DFT results

crystal	symmetry	system	theory	work function φ [eV]
Y6AuS5	#12	(001) surface plane, outermost layer 3 Y, subsurface 3 S	r²SCAN	3.86
Zr6O	#162	(2-1-11) surface plane, outermost layer 3 Zr, subsurface O	r²SCAN	3.66
Sc4Ir7Si6	#229	(100) surface plane, outermost layer Sc4Ir2, subsurface Si	r²SCAN	4.20
Sr3YMg4	#123	(101) surface plane, outermost layer Sr, subsurface Sr	r²SCAN	2.76